{"formula": "a shorted capacitor of polar (Pca21) Hf0.5Zr0.5O2 (001) between Mo(110) electrodes", "case": "8 cation planes thick, ordered alloy, at +1% biaxial strain, bcc Mo strained to fit the film, abrupt single-domain model, polarization counted from cubic fluorite", "xc": "r²SCAN+rVV10", "remark": "the same calculation in HSE06 missed its lab check", "electron barrier (interface that the polarization points away from) [eV]": 1.57, "electron barrier (interface that the polarization points toward) [eV]": 1.19, "hole barrier (interface that the polarization points away from) [eV]": 3.03, "hole barrier (interface that the polarization points toward) [eV]": 3.42}
{"formula": "CsCl-type PdAl", "xc": "RPBE", "remark": "not checked against measurements", "electron-phonon coupling constant λ": 0.447, "transport electron-phonon coupling constant λ_tr": 0.532, "logarithmic average phonon energy ω_log [meV]": 12.9}
{"formula": "the 180° domain wall on (010) in polar orthorhombic (Pca21) ZrO2", "case": "with the tetragonal pattern reversed and the polar layers in register, which is locally Pbca", "xc": "LDA on r²SCAN+rVV10 geometries", "remark": "not checked against measurements", "wall energy [mJ/m²]": -26.7, "barrier for the whole wall to move one step (with oxygen crossing the cation plane) [mJ/m²]": 198.1}
{"formula": "GaAs (space group F-43m) doped with 8.1×10²⁰ cm⁻³ Se occupying 3.7% of the As sublattice", "case": "periodic array of neutral dopants, at the undoped r2SCAN lattice, no spin-orbit coupling", "xc": "HSE06 on r²SCAN geometries", "remark": "this method missed its lab check", "rise of the absorption edge (undoped host with as many electrons in rigid bands) [eV]": 0.811, "optical effective mass (undoped host with as many electrons in rigid bands) [m_e]": 0.204, "unscreened plasma energy (undoped host with as many electrons in rigid bands) [eV]": 2.34}
{"formula": "slab model of the orthorhombic Pca21 Hf0.5Zr0.5O2 (001) surface (free-standing, 8 cation layers)", "case": "polar axis c, Hf and Zr in alternate planes, with 2 × (O replaced by 2 F) on each face per 26 Å² cell, faces named by its polarization as cut", "xc": "PBEsol on r²SCAN+rVV10 geometries", "remark": "not checked against measurements", "energy of the crystal that it was cut from relative to the bulk monoclinic (P21/c) phase [meV per cation]": 55.8}
{"formula": "Mo(110) (clean surface)", "case": "reaction tBuCOOH → C5H9O* + O* + H* (in which further bonds part too; tBuCOOH = pivalic acid), 1.12 nm² cell", "xc": "RPBE//r²SCAN+rVV10", "remark": "not checked against measurements; other bonds change too", "reaction energy (from the separated reactants to the adsorbed products) [eV]": -2.48}
{"formula": "4H-SiC", "sg": "P6_3mc", "case": "Ti(Si), 4H polytype, charge -1, spin 1/2, on the quasi-cubic site of Si, about C1 symmetry, nucleus: Si with 4 C at 1.84 to 1.90 Å, 3.18 Å from the atom with the most spin, the higher in isotropic coupling's size of 2 such", "xc": "PBEsol on HSE06 geometries", "remark": "not fully relaxed; sensitive to the k-mesh; rough, as it's sensitive to the k-mesh; the isotropic part lacks core polarization", "isotropic ²⁹Si hyperfine coupling a [MHz]": -36.6, "axial ²⁹Si hyperfine coupling b (A∥ = a + 2b) [MHz]": -1.49}
{"formula": "amorphous In-Ga-Zn oxide (In:Ga:Zn = 4:1:1)", "case": "O atom (bonded to 2 In and 1 Ga; to 3 In and 1 Ga without the defect; 3.33 Å from the defect) at an O vacancy holding one H (charge -1; as H on metal; the missing O was bonded to 3 In and 1 Ga; nearest metals In at 1.6 Å, In at 1.7 Å, In at 2.5 Å, In at 3.3 Å and In at 3.4 Å)", "xc": "r²SCAN", "remark": "not checked against measurements; a learned potential made the glass; it may ionize in a larger cell; metals trap two of the electrons, and in HSE06 such forms are almost never as stable as charge +1; without the cell's charged background, about 0.2 eV higher per unit of positive charge; with the core hole its sign may differ", "initial-state O 1s binding-energy shift (relative to its element's mean in the defect-free film) [eV]": -0.28, "initial-state O 1s binding-energy shift (relative to the same atom without the defect) [eV]": -0.40}
{"formula": "amorphous form of Ga2O3", "case": "O atom (bonded to 3 Ga; 3.24 Å from the defect) at an O vacancy (charge 0; the missing O was bonded to 3 Ga; nearest metals Ga at 1.4 Å, Ga at 1.5 Å, Ga at 2.3 Å, Ga at 3.2 Å and Ga at 3.6 Å)", "xc": "r²SCAN", "remark": "such values missed their lab check; a learned potential made the glass", "quadrupole coupling C_Q of ¹⁷O [MHz]": 5.52, "field-gradient asymmetry η": 0.62}
{"formula": "amorphous form of InGaZnO4", "case": "Zn atom (bonded to 4 O; 3.13 Å from the defect) at an O vacancy (charge +2; the missing O was bonded to 2 In and 1 Zn; nearest metals Zn at 2.0 Å, In at 2.1 Å, In at 2.3 Å, Zn at 2.7 Å and Zn at 3.1 Å)", "xc": "HSE06 on r²SCAN geometries", "remark": "such values missed their lab check; a learned potential made the glass", "quadrupole coupling C_Q of ⁶⁷Zn [MHz]": -37.3}
{"formula": "ligand-exchange pathway from SiHCl3 + AlCl3 to SiCl4 + AlHCl2 in the gas phase", "xc": "ωB97X-D3(BJ)", "reaction entropy at 298 K and 1 bar [J/(mol K)]": -7.5, "zero-point contribution to the reaction enthalpy [kJ/mol]": -4.6}
{"formula": "the reaction MoO(OH)Cl2* → MoO2Cl2* + H* on Mo/N-terminated β-Mo2N(001)", "xc": "RPBE//rev-vdW-DF2", "remark": "this method puts whole depositions too far uphill", "reaction energy (each species adsorbed separately) [eV]": -0.57}
{"formula": "ZrO2 with the monoclinic P21/c structure and dual cation substitution by La (6.25%) and Ta (6.25%)", "case": "clamped to the polar phase's (001) plane at -2% biaxial strain, in its own lowest orientation, one quasi-random Zr28La2Ta2O64 cell", "xc": "r²SCAN+rVV10", "remark": "not checked against measurements", "mean static permittivity (at fixed strain)": 20.1, "static permittivity normal to the film (at fixed strain, with its long axis along the film's normal and its twofold axis in the film's plane)": 17.0, "mean optical permittivity": 4.96, "lowest principal static permittivity (at fixed strain)": 16.7, "middle principal static permittivity (at fixed strain)": 21.2, "highest principal static permittivity (at fixed strain)": 22.3}
{"formula": "gas-phase reaction BH2Me → BH2 + Me", "xc": "a collision-limit estimate on CCSD(T)//PBE0-D3(BJ)", "remark": "not checked against measurements", "log10 of an upper bound on the high-pressure rate constant in s⁻¹ (200 °C)": -30.5, "log10 of an upper bound on the high-pressure rate constant in s⁻¹ (300 °C)": -22.1, "log10 of an upper bound on the high-pressure rate constant in s⁻¹ (400 °C)": -16.2}
{"formula": "O vacancy with added N near the amorphous HfO2/amorphous InGa3Zn2O8 interface", "case": "2.0 Å into the amorphous HfO2 from interface 1", "xc": "r²SCAN", "remark": "one site in one model; includes a wider rearrangement of the stack; a lower structure may be missing; not checked against measurements", "passivation reaction energy (negative if exothermic) exchanging atoms with N2 molecules (Fermi level at mid-gap of amorphous InGa3Zn2O8) [eV]": 0.65, "passivation reaction energy (negative if exothermic) from NH3, releasing 3/2 H2 (Fermi level at mid-gap of amorphous InGa3Zn2O8) [eV]": 1.64}
{"formula": "the aqueous cleavage of the Zr-O bond of ZrF3-OZr(OH)3 (a cluster model of ZrO2) by H3PO4", "case": "3 further explicit waters, etchant at 1 mol/L, a path on which the metal first binds the new group", "xc": "ωB97M-V/C-PCM//B3LYP-D4", "remark": "this method missed its lab check; the metal has fewer neighbors than in many solids, so may react far more easily than its film; the metal may hold too few waters; ωB97M-V's barriers on metals are below measured ones; forms with a further bridge, which can be much lower, were left out", "Gibbs energy barrier at 25 °C (largest rise from the reactants or any minimum reached first) [kJ/mol]": 76.3, "log10 of the Eyring rate per bond in s⁻¹ (25 °C, 1 mol/L of etchant)": -0.6}
{"formula": "CuAu-I ordered InGaAs2", "case": "In(As), net spin 1 μB at charge +1 and 0 μB at charge 0", "xc": "r²SCAN", "remark": "from an extrapolated curve; such values missed their lab check", "relaxation energy (charge +1, from the geometry of charge 0) [eV]": 0.14, "Huang Rhys factor (charge +1, from the geometry of charge 0)": 16}
{"formula": "TiC", "sg": "Fm-3m", "case": "(311) surface, 15.7 Å slab, relaxed in the 1×1 cell, cut between atomic planes 0.65 Å apart, with C outermost on one side and Ti on the other", "xc": "r²SCAN", "remark": "may depend on the slab's thickness; r2SCAN probably overstates the clean faces' magnetism", "work function (on the side cut with C outermost) [eV]": 3.86, "work function (on the side cut with Ti outermost) [eV]": 3.27}
{"formula": "amorphous In-Zn oxide (In:Zn = 2:1)", "case": "O atom (neighbours In at 2.12 Å (which has 6 O), In at 2.14 Å (3 O), Zn at 2.15 Å (4 O), In at 2.20 Å (5 O); 2.47 Å from the defect) at an O vacancy holding one H (charge 0; as H on metal; the missing O was bonded to 3 In; nearest metals In at 2.0 Å, In at 2.0 Å, In at 2.7 Å, In at 3.4 Å and In at 3.5 Å)", "xc": "LAK on r²SCAN geometries", "remark": "a learned potential made the glass; it may ionize in a larger cell; this form is never the stable one in HSE06", "net s spin on the atom (in its PAW sphere) [electrons]": 0.003, "net p spin on the atom (in its PAW sphere) [electrons]": 0.042}
{"formula": "dissociative ionization of gaseous GaH2Cl into GaH2 + Cl⁺ + 2 e⁻ by electron impact", "xc": "CCSD(T)//ωB97X-D3(BJ)", "remark": "not checked against measurements", "thermochemical threshold energy at 0 K [eV]": 17.46}
{"formula": "bare NiSi(010), in the setting Pnma, whose b is the shortest axis", "case": "F atom (bonded to N; one of 3 alike) of intact adsorbed NF3, coverage 0.89 per nm²", "xc": "RPBE ΔSCF on r²SCAN+rVV10 geometries", "remark": "its lab check passed, but had no case like this; the thin slab distorts; the surface is metastable, as it has a lower form; at best metastable, as a reacted form is lower", "core-level F 1s binding energy (from the Fermi level, calibrated to one measured line) [eV]": 686.36}
{"formula": "Ru", "sg": "P6_3/mmc", "case": "randomly placed interstitial H atoms, 6.2 per 100 lattice sites", "xc": "PBEsol", "density of states at the Fermi level [states/(eV atom)]": 0.84}
{"formula": "the gas-phase ligand exchange Pt(MeCp)(CH3)3 + SiH2Cl2 → PtH(MeCp)(CH3)2 + SiHCl2CH3", "xc": "ωB97X-D3(BJ)", "activation entropy at 298 K and 1 bar (from separated reactants, singlet path) [J/(mol K)]": -199.4, "zero-point contribution to the activation enthalpy (from separated reactants, singlet path) [kJ/mol]": 4.3}
{"formula": "W(110) (clean surface)", "case": "reaction [C2H3O2]* + MoO2Cl2 → Cl* + [C2H3O2]MoO2Cl* at a full inhibitor layer of acetic acid (bound by AcOH → C2H3O2* + ½ H2; 7.4 per nm²), less one molecule per cell,, 1.48 nm² cell", "xc": "optB88-vdW//r²SCAN+rVV10", "remark": "not checked against measurements; from a constrained structure, not a true saddle", "transition-state energy (relative to the separated reactants) [eV]": 0.05, "activation barrier (from the adsorbed state) [eV]": 1.24}